DFT results

BaSrZrSnO6 (space group F-43m), uniaxially strained by +3% along [001] by PW91 => E_strain 8.803 meV per atom, uniaxial stress σ (positive in tension) 6.382 GPa
In2AlP3 (space group P3m1) by PBEsol => atomic volume 23.7 Å³ per atom
Cd2Au (space group I4/mcm) by LDA (remark: without LO-TO splitting) => highest phonon wavenumber at q = 0 (without LO–TO splitting) 198 cm-1
Ag6InPb (space group P4/mmm) by LAK => atomic volume 21.5 Å³ per atom
BaSrCa2Sn2 (space group Pmn21), [001]–[100] shear strain: +5.4% by PBEsol (remark: doubtful: the gap is so narrow that the bands may be inverted) => direction-averaged hole mass m_h (harmonic mean) 0.376 mₑ
ZnSiN2 (space group P3m1) by PET-OMat-S (machine-learned potential) => bulk elastic modulus 162 GPa
ScTiO3 (space group Pm-3m), at 4 GPa by PBEsol => density of states within about 0.2 eV of the Fermi energy 0.502 states/eV per atom
Pt10Tl2AsP (space group Pmmm), uniaxially strained by -2.4% along [100] by PBEsol => a 3.893 Å, b 7.158 Å, cell parameter along the c axis 8.093 Å, density ρ 18.15 g/cm^3, average distance from each atom to its closest neighbor 2.543 Å, min. Pt–1NN distance 2.405 Å
CaTiO3 (calcium titanium oxide) (space group P4mm) by GW (G0W0@PBE) => calculated energy band gap 4.03 eV [experimental value: CaTiO3 (orthorhombic, Pnma): band gap 3.6 eV]
Zr3Ti4N7 (space group Immm), under biaxial strain of -3% in the (100) plane, other dimensions fixed by PET-OMat-S (machine-learned potential) => E_strain 38.95 meV per atom, average in-plane stress (tensile positive) -20.73 GPa
YInO3 (yttrium indium oxide) (space group R32) by PBE (remark: doubtful: it includes the strain energy of another functional's geometry) => enthalpy of formation -2.49 eV/atom
MgCdSSe (space group Pmm2), (001)-plane biaxial strain: -1% by PBEsol => E_strain 0.720 meV per atom, average in-plane stress (tensile positive) -0.462 GPa
Sb2Te3, sheet, -1.5% biaxial strain in its plane by CHGNet 0.3.0 (machine-learned potential) => E_strain 0.880 meV per atom, average in-plane stress (tensile positive) -0.356 N/m
Ti4HCl (space group P2/m) by PBE => calculated energy band gap 0.00 eV
Hf2Zr4C3N3 (space group C2/m) by PET-OMAD-S (machine-learned potential) => atomic volume 12.1 Å³ per atom
B2NP (space group P-6m2) by rev-vdW-DF2 => density ρ 2.253 g/cm^3, average distance from each atom to its closest neighbor 1.686 Å, a 2.920 Å, cell parameter along the c axis 6.648 Å, ⟨d⟩ from the P site to its 3 NNs 1.686 Å